First-principles data

Formula	Space group	Functional	Result
In3AlB2P3Sb3	P31m	GGA-PBEsol	directionally averaged hole effective mass (harmonic mean) 0.174 m₀; InAlPSb–InBPSb mixing energy (P3m1 endmembers as reference) -15.84 meV per atom
Ca3S2Se	P-6m2	r2SCAN+rVV10	directionally averaged hole effective mass (harmonic mean) 0.732 m₀